Computed values

germanium dioxide (GeO2) (P43212, #96) by HSE06@PBE -> calculated smallest valence-to-conduction band gap at the same k-point 4.911 eV [lab value: GeO2 (rutile, P42/mnm): optical gap 5.35 eV (direct-allowed transition)]
NbWS2Se2 (P-6m2), neutral S vacancy, 24-atom cell, from the pure elements by SevenNet-0 (machine-learned potential) (remark: doubtful: it includes the strain energy of another functional's geometry) -> formation energy 3.09 eV
Si2TiZr (P21/m, #11) by PET-MAD-S 1.6 (machine-learned potential) -> VRH shear modulus G 93.65 GPa, Young's modulus E in the Hill approximation 227.8 GPa
Bi2GaO6Sc (R3, #146), lead at the bismuth position (Pb_Bi) (site 1 of 2), 1-in-8 replacement by DFT-PBEsol -> a-axis lattice constant 5.608 Å, length of lattice vector c 14.02 Å, doped-site bond distance d_avg, averaged over the 6 nearest neighbours 2.422 Å, relative change in volume per atom -0.257 %